Computed values

CrWN2 (space group P-6m2)
functional: LDA
density of electronic states g(E) within roughly 0.2 eV on either side of the Fermi level: 0.784 states/eV per atom
Fermi-surface average of vF: 3.479 10⁵ m/s
largest atomic spin magnetic moment: 0.000 μB

h-BN-type magnesia
functional: HSE06
calculated lowest direct bandgap: 4.868 eV
experimental value: MgO (Fm-3m): band gap 7.83 eV

BaTiCO (space group P3m1)
functional: PBEsol
minimum optical phonon frequency ω_min at the Γ point (imaginary modes negative): 108.0 cm^-1

Al6P5As (space group Cm, no. 8)
functional: r2SCAN
orientationally averaged effective hole mass (harmonic average): 0.392 mₑ

AlB2-type tantalum diboride, [11-20]–[1-100] shear strain: +3.38%
functional: PET-MAD-S 1.6 (machine-learned potential)
minimum optical phonon frequency ω_min at the Γ point (imaginary modes negative): 398.8 cm^-1

ZrPtSb2Cl2 (space group P2/m, no. 10), lattice parameters set to ZrPtAs2Cl2 values
functional: optB88-vdW
remark: doubtful
density of electronic states g(E) within roughly 0.2 eV on either side of the Fermi level: 0.271 states/eV per atom

MgZnO2 (space group P3m1, no. 156), biaxial ε∥ = -1.5%, (0001) plane
functional: PBE
minimum optical phonon frequency ω_min at the Γ point (imaginary modes negative): 125.5 cm^-1
ε∞ (isotropic average): 3.735
isotropically averaged refractive index n(λ → ∞): 1.933

BeZnO2 (space group P3m1), +1.5% biaxial strain in the (0001) plane, other dimensions held
functional: PET-MAD-S 1.6 (machine-learned potential)
strain energy per atom: 4.379 meV per atom
mean in-plane stress σ∥ (positive = tensile): 4.891 GPa

Mn4S2TeSe (space group P-6m2)
functional: AM05
remark: not the ground state
net spin moment: 1.91 μ_B/atom

CoAuAg2 (space group Pmm2, no. 25), ferromagnetic (010) sheets with alternating magnetization
functional: PBEsol
crystallographic density Dx: 12.79 g/cc
mean NN distance: 2.725 angstrom

lutetium tantalate (space group P-4m2, no. 115)
functional: PBEsol
minimum optical phonon frequency ω_min at the Γ point (imaginary modes negative): -151.2 cm^-1

InGaAl4N6 (space group Cm, no. 8), -2.25% [100] uniaxial strain, lateral dimensions fixed
functional: PET-MAD-S 1.6 (machine-learned potential)
strain energy per atom: 6.285 meV per atom
σ_uniaxial (tensile > 0): -7.926 GPa

Ga2InN3 (space group P-3m1, no. 164)
functional: PET-MAD-S 1.6 (machine-learned potential)
volume per atom: 10.4 Å^3/atom

rhombohedral BTO, biaxial ε∥ = -1%, (0001) plane
functional: PBE
strain perpendicular to the (0001) plane: 0.274 %

La2NP (space group R-3m, no. 166), (0001) biaxial strain, ε∥ = +1%, ε⊥ = 0
functional: PBE
remark: without LO-TO splitting
top zone-centre optical mode: 338 cm^-1

In4BrClI2 (space group Cm), at 1 GPa
functional: HSE06
calculated lowest direct bandgap: 1.251 eV